Simulation summary

r²SCAN predicts that ordered Mg₀.₂₅Cd₀.₅Zn₀.₂₅S (I4̄2m, tetragonal) has a density of 3.98 g/cm³, an energy above competing phases of 19 meV/atom and a cohesive energy of 3.18 eV/atom. LDA gives Al₂Zn₃Sr (Cmmm, orthorhombic) a density of 5.22 g/cm³, an energy above competing phases of 41 meV/atom and a states at Fermi level of 0.26 per eV per atom. r²SCAN gives GaBiTeO₆ (P3̄1c, trigonal) a density of 7.21 g/cm³, an energy above competing phases of -19 meV/atom and a cohesive energy of 4.20 eV/atom. r²SCAN predicts that MgGdBO₄ (P2₁/c, monoclinic) has a density of 5.45 g/cm³ and a cohesive energy of 6.44 eV/atom. r²SCAN predicts that Ru₂Mg₃ (P4/mbm, tetragonal) has a density of 5.31 g/cm³, an energy above competing phases of 269 meV/atom, a cohesive energy of 3.41 eV/atom and a states at Fermi level of 0.27 per eV per atom. r²SCAN predicts that Pa2O4F (R-3m) has a density of 9.17 g/cm³, an energy above competing phases of -6 meV/atom, a cohesive energy of 7.43 eV/atom and a states at Fermi level of 0.33 per eV per atom. r²SCAN gives La2Ru3Ge5 (Ibam) a density of 8.40 g/cm³, an energy above competing phases of 14 meV/atom, a cohesive energy of 5.30 eV/atom and a states at Fermi level of 0.18 per eV per atom. r²SCAN gives Be₇Zn₇CuTlS₁₆ (Cm, monoclinic) a density of 3.84 g/cm³, an energy above competing phases of 69 meV/atom and a cohesive energy of 3.75 eV/atom. r²SCAN predicts that Ga₄Ir₃Ru (Im3̄m, cubic) has a density of 14.50 g/cm³, an energy above competing phases of -6 meV/atom, a cohesive energy of 5.35 eV/atom and a states at Fermi level of 0.17 per eV per atom. r²SCAN predicts that AuAc₂ (Pnma, orthorhombic) has a density of 10.31 g/cm³, an energy above competing phases of 42 meV/atom, a cohesive energy of 4.07 eV/atom and a states at Fermi level of 0.86 per eV per atom. r²SCAN gives ordered TiGe₀.₅Si₁.₅ (Amm2, orthorhombic) a density of 4.77 g/cm³, an energy above competing phases of 48 meV/atom, a cohesive energy of 5.02 eV/atom and a states at Fermi level of 0.24 per eV per atom. r²SCAN gives ScGeS3 (R-3) a density of 3.13 g/cm³, an energy above competing phases of 53 meV/atom and a cohesive energy of 4.58 eV/atom. r2SCAN+rVV10 gives ordered GeSe₀.₇₅S₀.₂₅ (P6₃mc, hexagonal) a density of 5.02 g/cm³, an energy above competing phases of 9 meV/atom and a cohesive energy of 3.68 eV/atom. r2SCAN+rVV10 gives Sn₂KSb₂ (R3̄m, rhombohedral) a density of 5.21 g/cm³, an energy above competing phases of 23 meV/atom, a cohesive energy of 2.95 eV/atom and a states at Fermi level of 0.44 per eV per atom. r²SCAN gives Sc3V7C8 (I4/m) a density of 4.98 g/cm³, an energy above competing phases of 14 meV/atom and a states at Fermi level of 0.37 per eV per atom. r²SCAN gives IrTbP (I4₁md, tetragonal) a density of 11.30 g/cm³, an energy above competing phases of -15 meV/atom and a states at Fermi level of 0.46 per eV per atom. r²SCAN predicts that titanium difluoride (TiF₂) (Pnma, orthorhombic) has a density of 3.41 g/cm³, an energy above competing phases of 180 meV/atom and a cohesive energy of 5.23 eV/atom. When TiF2 (phase not stated) is measured, the density is 3.7 g/cm³. r²SCAN predicts that Zn₂La₆O₆Te₂Se₃ (Imm2, orthorhombic) has a density of 6.17 g/cm³, an energy above competing phases of 16 meV/atom and a cohesive energy of 5.73 eV/atom. r²SCAN gives tetragonal Cu₃YBa₂O₆ (P4/mmm, tetragonal) a density of 6.13 g/cm³, an energy above competing phases of -14 meV/atom and a cohesive energy of 5.21 eV/atom. In experiments on it, the density is 6.19 g/cm³ (tetragonal oxygen-defect perovskite, single crystal, X-ray density from cell, single-crystal X-ray diffraction). r²SCAN gives CsGd2Ru6Si4As2 (I4/mmm) a density of 7.50 g/cm³, an energy above competing phases of 16 meV/atom, a cohesive energy of 5.53 eV/atom and a states at Fermi level of 0.30 per eV per atom. r²SCAN predicts that Tl₂Zr₇C₆ (R3̄m, rhombohedral) has a density of 8.11 g/cm³, a cohesive energy of 6.82 eV/atom and a states at Fermi level of 0.254 per eV per atom. r2SCAN+rVV10 predicts that BiSrSbO₆ (P312, trigonal) has a density of 6.30 g/cm³, an energy above competing phases of 27 meV/atom and a cohesive energy of 4.55 eV/atom. r2SCAN+rVV10 gives ScBiTe₃ (R3m, rhombohedral) a density of 6.53 g/cm³, an energy above competing phases of 24 meV/atom and a cohesive energy of 3.66 eV/atom. SCAN gives NaTaW3O12 (C2/c) a density of 5.77 g/cm³. r²SCAN gives PdZn₁₇HgTe₁₈ (Pmn2₁, orthorhombic) a density of 5.86 g/cm³, an energy above competing phases of 35 meV/atom and a cohesive energy of 2.41 eV/atom. r²SCAN gives BiHf17Sn6O48 (P2) a density of 8.89 g/cm³, an energy above competing phases of 43 meV/atom and a cohesive energy of 6.86 eV/atom. r²SCAN gives PrAl2Si2 (P-3m1) a density of 3.91 g/cm³, an energy above competing phases of 7 meV/atom and a states at Fermi level of 0.34 per eV per atom. r2SCAN+rVV10 gives CuAgGeS₃ (Cc, monoclinic) a density of 4.75 g/cm³ and a cohesive energy of 3.77 eV/atom. r²SCAN predicts that Nb29Se6S4 (C2/m) has a density of 7.41 g/cm³, an energy above competing phases of 22 meV/atom, a cohesive energy of 5.99 eV/atom and a states at Fermi level of 0.60 per eV per atom. r²SCAN predicts that Zr₆SiSb₂ (P6̄2m, hexagonal) has a density of 6.95 g/cm³, an energy above competing phases of -39 meV/atom, a cohesive energy of 5.69 eV/atom and a states at Fermi level of 0.31 per eV per atom. r2SCAN+U gives Fe₂Ba₃O₆ (I4/mmm, tetragonal) a density of 5.98 g/cm³ and an energy above competing phases of -14 meV/atom. vdW-DF-cx predicts that Cu₄Ba₃P₂ (P3̄m1, trigonal) has a density of 5.84 g/cm³ and a states at Fermi level of 0.40 per eV per atom.